{"compound": "wurtzite AlN", "space_group": "P63mc, hexagonal", "system": "iron in an interstitial position (Fe_i), charge state +1, 3 unpaired electrons", "method": "r2SCAN + T-matrix", "remark": "not checked against measurements; the defect's scattering is probably a little low; a charged defect's resonance can depend on the cell's size; leaves out scattering by the defect's spin or reorientation", "minimum resonant phonon-scattering frequency, sharp or broad, from the phase shifts δ(ω) [THz]": 5.0}
{"compound": "4H-SiC", "system": "substitutional lanthanum impurity at the carbon site (La_C), 4H polytype, hexagonal C site, charge state +3, La relaxed off-center", "method": "HSE06 (partly with r2SCAN force constants) + T-matrix", "remark": "not checked against measurements; the defect's scattering is probably a little low; a charged defect's resonance can depend on the cell's size; from a small supercell, whose images affect the defect strongly", "minimum resonant phonon-scattering frequency, sharp or broad, from the phase shifts δ(ω) [THz]": 2.9}
{"compound": "ZnInGaO4", "space_group": "R3m, rhombohedral", "system": "lithium in an interstitial position (Li_i), ordered model, q = +1", "method": "r2SCAN + T-matrix", "remark": "not checked against measurements; the defect's scattering is probably a little low; a charged defect's resonance can depend on the cell's size; the real, disordered material conducts heat much less well", "minimum resonant phonon-scattering frequency, sharp or broad, from the phase shifts δ(ω) [THz]": 4.1}
{"compound": "zinc-blende BP", "space_group": "F-43m", "system": "interstitial Cr, neutral", "method": "r2SCAN + T-matrix", "remark": "not checked against measurements", "minimum resonant phonon-scattering frequency, sharp or broad, from the phase shifts δ(ω) [THz]": 7.3}
{"compound": "diamond cubic Si", "space_group": "Fd-3m, cubic", "system": "fluorine at a substitutional site (F_Si), neutral charge state, 1 unpaired electron, off-site F, resembling a vacancy–interstitial pair", "method": "r2SCAN + T-matrix", "remark": "not checked against measurements; leaves out scattering by the defect's spin or reorientation; rough, as its spin state depends on the k-points; rough, as an atom is too loosely held to be harmonic", "minimum resonant phonon-scattering frequency, sharp or broad, from the phase shifts δ(ω) [THz]": 2.1}
{"compound": "alpha-Al2O3", "system": "substitutional phosphorus impurity at the aluminum site (P_Al), q = -2, with off-site relaxation of the phosphorus atom", "method": "PBEsol (partly with r2SCAN force constants) + T-matrix", "remark": "not checked against measurements; the defect's scattering is probably a little low; a charged defect's resonance can depend on the cell's size", "minimum resonant phonon-scattering frequency, sharp or broad, from the phase shifts δ(ω) [THz]": 3.9}
{"compound": "α-Ga2O3", "space_group": "R-3c", "system": "Mo on Ga's site, charge +3", "method": "PBEsol (partly with r2SCAN force constants) + T-matrix", "remark": "not checked against measurements; the defect's scattering is probably a little low; a charged defect's resonance can depend on the cell's size; the change in the bonds probably reaches beyond the atoms calculated", "minimum resonant phonon-scattering frequency, sharp or broad, from the phase shifts δ(ω) [THz]": 2.9}
{"compound": "BN", "space_group": "F-43m", "system": "Cl on N's site, neutral", "method": "r2SCAN + T-matrix", "remark": "not checked against measurements", "minimum resonant phonon-scattering frequency, sharp or broad, from the phase shifts δ(ω) [THz]": 11}
{"compound": "zinc-blende GaAs", "space_group": "F-43m, cubic", "system": "substitutional bismuth impurity at the gallium site (Bi_Ga), charge state q = 0", "method": "r2SCAN + T-matrix", "remark": "not checked against measurements", "minimum resonant phonon-scattering frequency, sharp or broad, from the phase shifts δ(ω) [THz]": 1.3}
{"compound": "wurtzite ZnO", "space_group": "P63mc", "system": "Mg on Zn's site, neutral", "method": "PBEsol (partly with r2SCAN force constants) + T-matrix", "remark": "not checked against measurements", "minimum resonant phonon-scattering frequency, sharp or broad, from the phase shifts δ(ω) [THz]": 5.1}
{"compound": "hexagonal InN", "system": "substitutional phosphorus impurity at the indium site (P_In), q = +2", "method": "r2SCAN + T-matrix", "remark": "not checked against measurements; the defect's scattering is probably a little low; a charged defect's resonance can depend on the cell's size", "minimum resonant phonon-scattering frequency, sharp or broad, from the phase shifts δ(ω) [THz]": 4.7}
{"compound": "monoclinic HfO2", "space_group": "P21/c", "system": "interstitial Mg, charge +2", "method": "HSE06 (partly with r2SCAN force constants) + T-matrix", "remark": "not checked against measurements; the defect's scattering is probably a little low; a charged defect's resonance can depend on the cell's size; the host's anharmonic force constants fit less well than usual", "minimum resonant phonon-scattering frequency, sharp or broad, from the phase shifts δ(ω) [THz]": 2.6}
{"compound": "zinc-blende InAs", "system": "substitutional lanthanum impurity at the indium site (La_In), charge state q = 0", "method": "r2SCAN + T-matrix", "remark": "not checked against measurements; the host's gap nearly or wholly closes in this functional", "minimum resonant phonon-scattering frequency, sharp or broad, from the phase shifts δ(ω) [THz]": 0.98}
{"compound": "zinc-blende GeSi", "space_group": "F-43m, cubic", "system": "substitutional carbon impurity at the silicon site (C_Si), ordered cell, neutral defect", "method": "PBEsol (partly with r2SCAN force constants) + T-matrix", "remark": "not checked against measurements; the real, disordered material conducts heat much less well", "minimum resonant phonon-scattering frequency, sharp or broad, from the phase shifts δ(ω) [THz]": 4.4}
{"compound": "diamond-cubic Ge", "space_group": "Fd-3m, cubic", "system": "calcium at a substitutional site (Ca_Ge), q = -2, Ca displaced from the lattice site on relaxation, similar to a vacancy–interstitial complex", "method": "HSE06 (partly with r2SCAN force constants) + T-matrix", "remark": "not checked against measurements; from a small supercell, whose images affect the defect strongly", "minimum resonant phonon-scattering frequency, sharp or broad, from the phase shifts δ(ω) [THz]": 1.5}
{"compound": "cubic InP", "space_group": "F-43m, cubic", "system": "lithium in an interstitial position (Li_i), q = +1", "method": "PBEsol (partly with r2SCAN force constants) + T-matrix", "remark": "not checked against measurements; the defect's scattering is probably a little low; a charged defect's resonance can depend on the cell's size", "minimum resonant phonon-scattering frequency, sharp or broad, from the phase shifts δ(ω) [THz]": 2.7}
{"compound": "zinc-blende ZnSe", "space_group": "F-43m, cubic", "system": "hydrogen in an interstitial position (H_i), q = +1", "method": "PBEsol (partly with r2SCAN force constants) + T-matrix", "remark": "not checked against measurements; the defect's scattering is probably a little low; a charged defect's resonance can depend on the cell's size; rough, as an atom is too loosely held to be harmonic", "minimum resonant phonon-scattering frequency, sharp or broad, from the phase shifts δ(ω) [THz]": 1.3}
{"compound": "C", "space_group": "Fd-3m, cubic", "system": "nickel at a substitutional site (Ni_C), q = +2", "method": "r2SCAN + T-matrix", "remark": "not checked against measurements", "minimum resonant phonon-scattering frequency, sharp or broad, from the phase shifts δ(ω) [THz]": 7.4}
{"compound": "wurtzite GaN", "space_group": "P63mc", "system": "interstitial F, charge +1", "method": "r2SCAN + T-matrix", "remark": "not checked against measurements; the defect's scattering is probably a little low; a charged defect's resonance can depend on the cell's size; rough, as an atom is too loosely held to be harmonic; its structure depends on the supercell's size", "minimum resonant phonon-scattering frequency, sharp or broad, from the phase shifts δ(ω) [THz]": 1.3}
{"compound": "bixbyite In2O3", "system": "substitutional selenium impurity at the oxygen site (Se_O), charge state q = 0", "method": "HSE06 (partly with r2SCAN force constants) + T-matrix", "remark": "not checked against measurements", "minimum resonant phonon-scattering frequency, sharp or broad, from the phase shifts δ(ω) [THz]": 2.2}
{"compound": "MgO", "space_group": "Fm-3m", "system": "interstitial Fe, charge +3, 5 unpaired electrons", "method": "r2SCAN + T-matrix", "remark": "not checked against measurements; the defect's scattering is probably a little low; a charged defect's resonance can depend on the cell's size; leaves out scattering by the defect's spin or reorientation", "minimum resonant phonon-scattering frequency, sharp or broad, from the phase shifts δ(ω) [THz]": 2.9}
{"compound": "zinc-blende GaP", "system": "copper in an interstitial position (Cu_i), q = +1", "method": "r2SCAN + T-matrix", "remark": "not checked against measurements; the defect's scattering is probably a little low; a charged defect's resonance can depend on the cell's size", "minimum resonant phonon-scattering frequency, sharp or broad, from the phase shifts δ(ω) [THz]": 1.9}
{"compound": "cubic BAs", "space_group": "F-43m", "system": "Ga on B's site, neutral", "method": "r2SCAN + T-matrix", "remark": "not checked against measurements", "minimum resonant phonon-scattering frequency, sharp or broad, from the phase shifts δ(ω) [THz]": 3.8}
{"compound": "rutile SnO2", "space_group": "P42/mnm", "system": "N on O's site, charge -1", "method": "r2SCAN + T-matrix", "remark": "not checked against measurements; the defect's scattering is probably a little low; a charged defect's resonance can depend on the cell's size", "minimum resonant phonon-scattering frequency, sharp or broad, from the phase shifts δ(ω) [THz]": 6.7}
{"compound": "zinc-blende AlP", "space_group": "F-43m, cubic", "system": "substitutional carbon impurity at the phosphorus site (C_P), q = -1", "method": "PBEsol (partly with r2SCAN force constants) + T-matrix", "remark": "not checked against measurements; the defect's scattering is probably a little low; a charged defect's resonance can depend on the cell's size", "minimum resonant phonon-scattering frequency, sharp or broad, from the phase shifts δ(ω) [THz]": 6.1}
{"compound": "cubic AlAs", "system": "substitutional carbon impurity at the aluminum site (C_Al), q = +1", "method": "PBEsol (partly with r2SCAN force constants) + T-matrix", "remark": "not checked against measurements; the defect's scattering is probably a little low; a charged defect's resonance can depend on the cell's size", "minimum resonant phonon-scattering frequency, sharp or broad, from the phase shifts δ(ω) [THz]": 4.2}